PET-OMat-S (machine-learned potential) run on tetragonal CuPt5 [P4/mmm, no. 123] finished: formation energy = -0.05 eV/atom
r2SCAN run on ZrCu2Sn [P63/mmc], (10-10) surface, 3.7 Å film finished: work function = 3.72 eV
HSEsol run on (010)-oriented orthorhombic NbRbS3 surface [Cmc2_1, no. 36], 6.1 Å thick film finished: electron affinity = 4.36 eV
rSCAN run on SnZnSSe [R3m] finished: hole mass (harmonic mean over directions) = 0.419 m_e
rev-vdW-DF2 run on (010)-oriented orthorhombic BiGaSr surface [Pnma, no. 62], 9.7 Å thick film finished: ionization potential = 3.78 eV
r2SCAN run on monoclinic Zn5LiCu8 [C2/m, no. 12] finished: density of states within about 0.4 eV of the Fermi level = 0.258 states/eV per atom, energy of mixing from Cu4Zn3 and Cu4Li3 in the Immm structure = -20.06 meV/atom
r2SCAN+SOC run on MgYAl [P-62m], (10-10) surface, 12.6 Å film finished: surface energy = 1.42 J/m2
PBEsol run on monoclinic Cs2Po5 [C2/m, no. 12] finished: formation energy = -0.47 eV/atom
r2SCAN run on (100)-oriented monoclinic MoNb6 surface [C2/m, no. 12], 5.1 Å thick film finished: work function = 4.05 eV
BEEF-vdW run on monoclinic CuAg2Co [Cm, no. 8] finished: density of states within about 0.4 eV of the Fermi level = 0.692 states/eV per atom, spin polarisation near the Fermi level = -60.02 %, largest spin moment on one atom = 1.760 μB
r2SCAN run on tetragonal In6Ir [P4/mmm, no. 123], substitutional Cu impurity at the Ir site, 1 out of 4 finished: density of states within about 0.4 eV of the Fermi level = 0.444 states/eV per atom
optB88-vdW run on PdCu2Zn3 [P4/mmm] finished: density of states within about 0.4 eV of the Fermi level = 0.297 states/eV per atom
r2SCAN+D3(BJ) run on rhombohedral cadmium chloride (CdCl2) [R-3m, no. 166], 2D sheet, 5-layer (remark: doubtful) finished: hole mass (harmonic mean over directions) = 4.646 m_e
PBEsol run on triclinic Hg5Ag3Sc2Y2 [P1, no. 1] finished: density = 10.48 g/cm³, mean distance to the nearest neighbour = 2.957 Å, lattice constant a = 5.219 Å, lattice constant b = 7.472 Å, lattice constant c = 7.483 Å, mean distance from Ag to its 10 nearest neighbours = 3.022 Å
LDA run on orthorhombic Ag3PSe4 [Pmn2_1, no. 31], substitutional Ga impurity at the P site, 1 out of 4 finished: theoretical widest gap near the Fermi level = 0.340 eV, theoretical gap between filled and empty levels = 0.000 eV
optB88-vdW run on orthorhombic In3Zn4La2Mg [C222, no. 21], substitutional Au impurity at the In site (4-fold site), 1 out of 9 (remark: doubtful: it includes the strain energy of another functional's geometry) finished: substitution energy = -0.23 eV